Computed values

## BGeNaO<sub>4</sub> (#82)
r2SCAN meta-GGA results
total magnetic moment per atom: 0.00 μ_B/atom

## CuGaSSe (#9)
r2SCAN+rVV10 results
total magnetic moment per atom: 0.00 μ_B/atom

## hydrogen chloride (HCl) (#36)
rev-vdW-DF2 results
total magnetic moment per atom: 0.00 μ_B/atom

## Cu<sub>2</sub>In<sub>2</sub>MgS<sub>5</sub> (#20)
r2SCAN meta-GGA results
total magnetic moment per atom: 0.00 μ_B/atom